First-principles data

2H-WSe2 (space group P63/mmc) with Hf replacing 4.17% of the W atoms (6.7×10²⁰ cm⁻³), ordered uncharged dopants in a bulk layered crystal, r2SCAN+rVV10-optimized lattice of the undoped material, spin-orbit effects ignored | r2SCAN on r2SCAN+rVV10 geometries (remark: the same calculation in HSE06 missed its lab check) | m_opt (pristine host, rigid-band model, equal hole density): 0.869 mₑ | bare plasma energy for the same number of holes in the rigid bands of the undoped host: 1.46 eV
amorphous InGaZnO4 (cooled at 3 K/ps), O atom (bonded to 2 In, 1 Ga and 1 Zn; to 1 In, 1 Ga and 1 Zn without the defect; 3.15 Å from the defect) at an O vacancy with one H 2.2 Å away (charge -1; as H on metal; the missing O was bonded to 1 In, 1 Ga and 2 Zn; the metals nearest to the vacant site are Ga at 1.7 Å, Zn at 1.8 Å, Zn at 2.3 Å, In at 2.4 Å and Zn at 2.9 Å) | HSE06 on r2SCAN geometries (remark: such values missed their lab check; a learned potential made the glass; metals trap two of the electrons, and in HSE06 such forms are almost never as stable as charge +1) | C_Q(¹⁷O): 3.24 MHz
clean In2O3(111) (bixbyite, space group Ia-3), O atom (bonded to H and C, and to In of the surface; donating an H bond to O) of intact adsorbed hexafluoroacetylacetone (enol), adsorbed at an areal density of 0.56/nm² | r2SCAN on r2SCAN+rVV10 geometries | ground-state Bader charge of O: -1.20 e | Bader charge of O with the core hole (hole charge included): -0.74 e | change in adsorbate Bader electron population from the ground state to the core-hole state (overestimates electron transfer): 0.29
a single W adatom on Ru(0001) with Cr in a quarter of its top layer | DFT-PBEsol (remark: the added element's arrangement is assumed) | minimum adatom–Ru distance in the ground-state adsorption geometry: 2.34 Å | adsorption height at the most stable site, measured from the clean surface's topmost atom: 1.74 Å | Bader charge in the most favourable adsorption site: 0.43 e | Hirshfeld spin moment (absolute value) of the adsorbed atom at its global-minimum adsorption site: 0.02 Bohr magnetons
GaAs(110), with one OH on each top Ga and one H on each top As, C atom (in C2H5Zn; bonded to 2 H, C and Zn) of the adsorbed product of the step O-H* + ZnEt2 → O-ZnEt* + C2H6, coverage 0.74 per nm² | r2SCAN ΔSCF on r2SCAN+rVV10 geometries (remark: its lab check passed, but had no case like this; the surface is metastable, as it has a lower form; the product may have lower forms) | C 1s BE (vs. E_vac of the adsorbate-free surface, one-point calibration to experiment): 288.26 eV
β-Ga2O3, pair made of a S-for-O substitution and a Zn-for-Ga substitution, charge 0, spin 1/2, on the Ga site with 4 O at a mean 1.84 Å and the O site with 3 Ga at a mean 1.91 Å, about Cs symmetry, nucleus: S with 1 Zn at 2.31 Å and 2 Ga at 2.31 to 2.32 Å, part of the defect and with the most spin | DD-PBE0 on HSE06 geometries (remark: this charge is never the stable one) | ³³S NQCC: -38.7 MHz | local spin population from Voronoi analysis: 0.735 electrons
the reaction CH3OH* → CH2OH* + H* on Ir(111) precovered with 2.5 Me-amd per nm², 1.61 nm² cell, Me-amd: N,N'-dimethylacetamidinate | optB88-vdW//rev-vdW-DF2 (remark: the same calculation in rev-vdW-DF2 missed its lab check on clean surfaces' barriers) | E_a from the adsorbed reactant: 0.94 eV | E_TS − E(separately adsorbed products): 0.89 eV | E_TS − E(gas-phase reactant): 0.14 eV
polar orthorhombic (Pca21) ZrO2 with Tb on 18.8% of the cation sites and compensating vacancies on 4.69% of the O sites, cell and ions relaxed to zero stress, single Zr26Tb6O61 SQS cell, single-domain state, 1 along the long axis, 3 along P measured from the fluorite phase | DFT-r2SCAN (remark: not checked against measurements; the polar phase is strongly distorted; a more distorted form of the stress-free polar phase is lower) | piezoelectric tensor component d33: -0.4 pm/V | piezoelectric tensor component d31: 1.5 pm/V | piezoelectric tensor component d32: -1.6 pm/V | piezoelectric tensor component d15: 3.4 pm/V | piezoelectric tensor component d24: 12.7 pm/V | d33,f (clamped film, along c): -0.56 pm/V